Calculated properties

an O vacancy holding one H in amorphous InGaZnO4 of low density (5.53 g/cm³) (charge +1, with H bonded to Zn at 1.82 Å, In at 1.90 Å, and 2.58 Å from the nearest O) was studied in DFT (r2SCAN) (remark: a learned potential made the glass; this method's wavenumbers just missed their lab check), where its highest hydrogen mode frequency, harmonic equals 1222 cm⁻¹ and its Bader charge of H equals -0.42 e.